reaction Ni(dmap)* → Ni* + dmap* on Al/Ni-terminated NiAl(110) precovered with 5.3 Al(CH3) per nm², 0.94 nm² cell, dmap: 1-dimethylamino-2-propoxide by harmonic transition-state theory on optB88-vdW//rev-vdW-DF2 (remark: the same calculation in rev-vdW-DF2 missed its lab check on clean surfaces' barriers; an adsorbed state may be short-lived; the saddle has no imaginary mode on a rigid slab; a lower path may have been missed; DFT didn't follow the whole path) -> 300 °C reverse rate constant per site at unit coverages, log10(k/s⁻¹) 2.4
SiH2I2* → SiH2I* + I* step on IrSi(011) with Si termination, axes b < a < c, and 5.1 F per nm² preadsorbed, surface cell area 1.57 nm² by harmonic transition-state theory on optB88-vdW//rev-vdW-DF2 (remark: the same calculation in rev-vdW-DF2 missed its lab check on clean surfaces' barriers; a bond is so stretched that an adsorbate may be little more than its pieces; an adsorbed state may be short-lived) -> 300 °C reverse rate constant per site at unit coverages, log10(k/s⁻¹) -7.1
the reaction Al(CH3)(Cp)* → Al(CH3)* + (Cp)* on Al-terminated D023-ZrAl3(110) by harmonic transition-state theory on r2SCAN+rVV10//rev-vdW-DF2 (remark: the same calculation in rev-vdW-DF2 missed its lab check on barriers; no saddle, as the path falls straight to the products) -> 300 °C reverse rate constant per site at unit coverages, log10(k/s⁻¹) 9.5
*SiH2F2 → *SiHF2 + *H over Rh(100) by harmonic transition-state theory on RPBE//rev-vdW-DF2 (remark: it probably has a faster way to split; no saddle was found on the path; a reactant or product has no intact minimum) -> 300 °C reverse rate constant per site at unit coverages, log10(k/s⁻¹) 4.0
step Si3H8* → SiH3SiH2SiH2* + H* on O-precovered CsCl-type RuSi(110) (Ru/Si termination, 12.3 O nm⁻²), surface cell area 0.97 nm² by harmonic transition-state theory on rev-vdW-DF2 (remark: this method missed its lab check on clean surfaces' barriers; the surface itself rearranges; an adsorbed state may be short-lived; the layer rearranges into a lower form than its reference; the layer has a lower arrangement that the search missed; counts from the reactant's rearranged layer; the search may have missed a lower arrangement of the layer; may include a further rebuilding of the surface) -> 300 °C reverse rate constant per site at unit coverages, log10(k/s⁻¹) 7.6
reaction HCOOH* → HCO* + OH* on Ru(0001) precovered with 3.1 Me-amd per nm², 1.59 nm² cell, Me-amd: N,N'-dimethylacetamidinate by harmonic transition-state theory on rev-vdW-DF2 (remark: this method missed its lab check on clean surfaces' barriers; an adsorbed state may be short-lived) -> 300 °C reverse rate constant per site at unit coverages, log10(k/s⁻¹) 2.8
the reaction MoO2Cl2* + SiI3* → MoO2Cl* + SiClI3* on Si-terminated hexagonal MoSi2(10-11) by harmonic transition-state theory on optB88-vdW//rev-vdW-DF2 (remark: the same calculation in rev-vdW-DF2 missed its lab check on barriers; a lower path, on which other bonds change too, may exist) -> 300 °C reverse rate constant per site at unit coverages, log10(k/s⁻¹) 1.3
Si2H6* → SiH3SiH2* + H* over Si-terminated NiSi2(111) in the presence of 5.2 CH2CHCH2 per nm², surface cell area 1.15 nm² by harmonic transition-state theory on optB88-vdW//rev-vdW-DF2 (remark: the same calculation in rev-vdW-DF2 missed its lab check on clean surfaces' barriers; the surface itself rearranges; the layer rearranges into a higher form than its reference, and a lower one may exist; the layer has a lower arrangement that the search missed; counts from the reactant's rearranged layer; the search may have missed a lower arrangement of the layer) -> 300 °C reverse rate constant per site at unit coverages, log10(k/s⁻¹) -0.5
reaction HCOOH* + Cl* → HCOO* + HCl* on Mo(321) precovered with 7.2 Cl per nm², surface cell area 1.11 nm² by harmonic transition-state theory on rev-vdW-DF2 (remark: this method missed its lab check on clean surfaces' barriers; the barrier may be too high, as the path starts above the reactants' lowest state; the layer rearranges into a higher form than its reference, and a lower one may exist) -> 300 °C reverse rate constant per site at unit coverages, log10(k/s⁻¹) 6.8
the reaction Si3H8* + I* → SiH3SiH2SiH2* + HI* on Sc/Si-terminated ScSi(010) (axes c < a < b) by harmonic transition-state theory on rev-vdW-DF2 (remark: this method missed its lab check on barriers; an adsorbate has partly split; the path's real top is probably higher; only an estimate, as no saddle converged) -> 300 °C reverse rate constant per site at unit coverages, log10(k/s⁻¹) 8.3
the reaction SiH2Cl2* → SiHCl2* + H* on Ni/Si-terminated NiSi(111) precovered with 1.9 (Cp) per nm², 1.54 nm² cell by harmonic transition-state theory on rev-vdW-DF2 (remark: this method missed its lab check on clean surfaces' barriers; getting through the layer probably has a higher barrier; no saddle, as the path falls straight to the products) -> 300 °C reverse rate constant per site at unit coverages, log10(k/s⁻¹) 0.6, common logarithm of the reaction probability per surface collision from the gas phase at 300 °C, layer blocking not included -0.4
the reaction SiH2I2* → SiHI2* + H* on Si-terminated Mo3Si(110) precovered with 5.9 I per nm², 1.35 nm² cell by harmonic transition-state theory on RPBE//rev-vdW-DF2 (remark: the layer rearranges into a higher form than its reference, and a lower one may exist) -> 300 °C reverse rate constant per site at unit coverages, log10(k/s⁻¹) 10.8
the reaction Si2H6* → SiH3SiH2* + H* on Si-terminated TaSi2(10-12) precovered with 7.9 Br per nm², 1.53 nm² cell by harmonic transition-state theory on r2SCAN+rVV10//rev-vdW-DF2 (remark: the same calculation in rev-vdW-DF2 missed its lab check on clean surfaces' barriers; the surface itself rearranges; an adsorbed state may be short-lived; the layer has a lower arrangement that the search missed; the saddle has no imaginary mode on a rigid slab; the layer rearranges into a higher form than its reference, and a lower one may exist; may include a further rebuilding of the surface; DFT didn't follow the whole path) -> 300 °C reverse rate constant per site at unit coverages, log10(k/s⁻¹) 8.5
reaction Si3H8* → SiH3SiH2* + SiH3* on Ni-terminated δ-Ni2Si(100) (axes b < a < c) precovered with 2.9 CH2CHCH2 per nm², surface cell area 1.05 nm² by harmonic transition-state theory on rev-vdW-DF2 (remark: this method missed its lab check on clean surfaces' barriers; the layer rearranges into a higher form than its reference, and a lower one may exist; an adsorbate has partly split) -> 300 °C reverse rate constant per site at unit coverages, log10(k/s⁻¹) 0.6
reaction SiH3CH3* → CH3* + SiH3* on Si-terminated NbSi2(10-12) precovered with 7.8 CH3O per nm², surface cell area 1.53 nm² by harmonic transition-state theory on optB88-vdW//rev-vdW-DF2 (remark: the same calculation in rev-vdW-DF2 missed its lab check on clean surfaces' barriers; the surface itself rearranges; the layer rearranges into a higher form than its reference, and a lower one may exist; only an estimate, as no saddle converged) -> 300 °C reverse rate constant per site at unit coverages, log10(k/s⁻¹) -0.2, common logarithm of the reaction probability per surface collision from the gas phase at 300 °C, layer blocking not included -24.1
the reaction Mo(CO)5* → Mo(CO)4* + CO* on Si-terminated Mo5Si3(110) by harmonic transition-state theory on RPBE//rev-vdW-DF2 -> 300 °C reverse rate constant per site at unit coverages, log10(k/s⁻¹) 7.1